Computed values

BiSnF5 (space group Cm)
functional: r²SCAN
mean atomic volume: 15.5 A^3/atom

Ta4V2Si5 (space group Ibam)
functional: r²SCAN
EFG tensor eigenvalue Vzz for V: 4.66 ×10²¹ V/m²
electric field gradient asymmetry η at the vanadium nucleus: 0.99
absolute value of eQV_zz/h at the vanadium nucleus: 5.86 MHz
highest NQR transition frequency for V: 1.12 MHz

SrGdAgTe3 (space group Cmcm)
functional: HSE06
theoretical min. direct gap: 1.67 eV
theoretical band gap with SOC: 1.19 eV

B2 TiRh (space group Pm-3m)
functional: r²SCAN
interband part of Im ε(ω) at a photon energy of 3 eV: 20
interband part of Im ε(ω) at a photon energy of 5 eV: 13